a Si DB (N_3 back-bonds) with added H, Si₃N₄ on polar Al₀.₂₅Ga₀.₇₅N, near-interface (1.0 Å deep in a-Si₃N₄ on N-face Al₀.₂₅Ga₀.₇₅N (000-1), interface 2) was studied in HSE06 (remark: one site in one model; a lower structure may be missing; a form with H as a separate proton is probably lower; not checked against measurements), where its binding energy with respect to atomic H (positive = exothermic binding), q = 0 → 0 equals 3.94 eV and its H binding energy Eb (free-atom reference, EF at the Al₀.₂₅Ga₀.₇₅N VBM, positive = bound) equals 0.70 eV.

The band of the O-H stretch of weakly hydrogen-bonded OH bonded to Si (the 3rd highest in wavenumber of 3 such; one mode per cell) at the reacting site after the step O-H* + HfCp2Cl2 → O-Hf(C5H5)2Cl* + HCl on hydroxylated (101) face of α-cristobalite SiO₂ with 4.9 OH nm⁻² present as single silanols (A_cell = 1.6 nm²) was studied in r2SCAN+rVV10 (remark: the product may have lower forms), where its mean bond length ⟨r⟩ of the stretching bonds equals 0.968 Å, its bond-parallel Cartesian force constant k∥ between the two bonded atoms equals 46.4 eV/Å² and its H···Cl hydrogen bond distance equals 2.39 Å.

The band of the symmetric N-H stretch of weakly hydrogen-bonded NH2 bonded to two Hf (one mode per cell) at the reacting site after the step N-H* + MoO2Cl2 → N-MoO2Cl* + HCl on aminated monoclinic HfO2(001), with 3.8 bridging NH2 and 3.8 bridging OH per nm² (1.1 nm² cell) was studied in PBEsol (remark: such values missed their lab check in r2SCAN+rVV10; the product may have lower forms), where its wave number (harmonic) equals 3337 1/cm.

Within PBEsol at r2SCAN's lattice, a defect pair of a vanadium dopant on a Si site and a P dopant on a C site in 4H-SiC (4H phase, 0 charge state, C_3v configuration) is found to have an average P–Si bond length over 3 bonds to the defect P of 2.165 Å.

Within r2SCAN+rVV10, NF₃ on clean Cu₂O(111) (coverage 0.81 per nm², reacted: split into NO (with O from the surface, unbound) and 3 × F (on Cu), 3 F-N bonds opened) (remark: not checked against measurements; other products may be lower) is found to have a reactive adsorption energy from the gas (negative if exothermic) of -3.66 eV.

A primary knock-on silicon atom in Si₂N₂O (sinoite structure, c < b < a, PKA bonded to 3 N and 1 O, 200-atom cell, 0 K, recoil along [-0.25 0.69 1], 46° from the nearest bond direction, impact parameter 0.5 Å to the O atom 3.3 Å ahead, single trajectory at E_PKA = 46.9 eV) was studied in RPBE on r2SCAN geometries (remark: not checked against measurements), where its maximum potential energy along the trajectory relative to the perfect crystal equals 33.36 eV.

Within ωB97M-V//ωB97X-D3(BJ), the gas-phase dissociation YH(tBu)2⁺ (rearranged) → YH(tBu) + tBu⁺ (remark: not checked against measurements) is found to have a dissociation energy (T = 0 K) of 2.65 eV.

Within r2SCAN on HSE06 geometries, Zr on La's site next to interstitial H in hexagonal La2O3 (space group P-3m1) (charge +1, spin 1/2, about C1 symmetry, nucleus: Zr with 5 O at 2.05 to 2.22 Å and 1 H at 2.42 Å, part of the defect, 2.42 Å from the atom with the most spin) (remark: hardly checked against measurements for such a metal; this charge is never the stable one; much of the isotropic part may be the PAW potential's error; the isotropic part is numerically unsure by about 3 MHz; the orbital term is left out, and may be large; the isotropic part lacks core polarization; in a test radical the isotropic part was over 25% off the all-electron value) is found to have a ⁹¹Zr isotropic hyperfine coupling constant of -178 MHz.

Within HSE06 on r2SCAN geometries, 4H-SiC (space group P6₃mc) with 1.56% of the Si atoms replaced by S (7.6×10²⁰ cm⁻³) (periodic dopant array (neutral), hexagonal site, first shell 4 C, lattice not relaxed for doping (undoped r2SCAN), Cs point group at the site, without SOC) (remark: not checked against measurements; another form is close in energy, and other methods may prefer it; one dopant per cell can't show mixed charge states) is found to have a number of free carriers each dopant contributes to the host bands of 0.00.

The reaction Cl* + H* → HCl (ligand's removal by adsorbed hydrogen; following HCl → Cl* + H*) on bare Al(111) (1.10 nm² cell) was studied in r2SCAN+rVV10 (remark: not checked against measurements), where its barrier height equals 1.22 eV and its barrier for the back reaction of the adsorbed products equals 0.23 eV.

An ordered monolayer of the carboxylic acid C8H8O2 (R-COOH → RCOO* + ½ H2, R = benzyl) on adsorbate-free Cu(111) surface (1-molecule cell, 3.64 molecules/nm²) was studied in rev-vdW-DF2 (remark: this kind of calculation missed its lab check), where its monolayer thickness (top atom of the uncoated surface to top atom of the molecules, excluding H) equals 6.7 Å.

Within transition-state theory on HSE06-D3(BJ)//r2SCAN+rVV10, the reaction AsH2C(CH3)3(g) + CH3* → AsHC(CH3)3* + CH4(g) (exchange with a surface group; the molecule's H atom bonds to the surface group's C atom, and the rest of the molecule stays on the surface) at a surface Ga atom on GaP(001) in its 2×4 mixed-dimer structure, otherwise bare (H adsorbed on a neighboring P atom, simulation cell of 2.36 nm²) (remark: not checked against measurements; the barrier may be largely the molecule's release from another site) is found to have a log10 k for the surface reaction of the adsorbed reactant (k in s⁻¹, 400 °C) of -1.9, a log10 k for the surface reaction of the adsorbed reactant (k in s⁻¹, 550 °C) of 0.7 and a log10 k for the surface reaction of the adsorbed reactant (k in s⁻¹, 700 °C) of 2.5.

Within rev-vdW-DF2, an interstitial F atom beneath the Pd(111) surface (1.7 F atoms/nm², lowest-energy site 2.15–4.3 Å below the surface) (remark: a host atom moved far off its site) is found to have a F local vibrational mode (LVM) frequency, lowest of three, host frozen of 155 1/cm, a middle of three vibrational eigenfrequencies with only the F atom free to move of 163 1/cm and a F vib. freq. (fixed host, max. of 3 modes) of 375 1/cm.

the reaction SiHCl3* → SiHCl2* + Cl* on Si-terminated MnP-type RhSi(011) (axes b < a < c) precovered with 3.8 CH2CHCH2 per nm² (lateral cell area: 1.58 nm²) was studied in optB88-vdW//rev-vdW-DF2 (remark: the same calculation in rev-vdW-DF2 missed its lab check on clean surfaces' barriers; the layer has a lower arrangement that the search missed; the layer rearranges into a higher form than its reference, and a lower one may exist; the clean surface's value is doubtful; the saddle is mainly another motion than the bond's breaking; it binds differently on the clean surface; further bonds break past the saddle), where its transition-state energy relative to that on the clean surface, both referenced to the gas phase equals 0.15 eV.

The Tiᵢ defect in triclinic Ge₄Se₃S (space group No. 2) (chemically ordered alloy) was studied in r2SCAN+rVV10 with HSE06 band edges (remark: a lower state may be missing; less sure for a partly filled d or f shell; a charge may not be stable), where its (+4/+3) defect level above the top of the valence band equals 0.05 eV, its (+4/+3) defect level below the bottom of the conduction band equals 1.40 eV, its (0/−1) defect level above the top of the valence band equals 1.10 eV, its (0/−1) defect level below the bottom of the conduction band equals 0.35 eV, its (−1/−2) defect level above the top of the valence band equals 1.33 eV and its (−1/−2) defect level below the bottom of the conduction band equals 0.12 eV.

Within ωB97M-V/SMD//B3LYP-D4 with no outer waters, the uncharged aqueous species [NbO(C₁₀H₁₃N₂O₈)(H₂O)] (distorted pentagonal bipyramidal, singlet, ligand bound by 2 amine N and 3 carboxyl O, protonated at carboxyl O; ligand, in any protonation state: ethylenediaminetetraacetate) is found to have an intrinsic atomic orbital (IAO) charge of the Nb atom of 1.76 e, an intrinsic atomic orbital charge on the ethylenediaminetetraacetate ligand of -1.37 e, an IAO charge q(O) of the oxo group of -0.64 e, an IAO-derived charge of the aquo ligand of 0.24 e and a maximum hydrogen IAO charge of 0.452 e.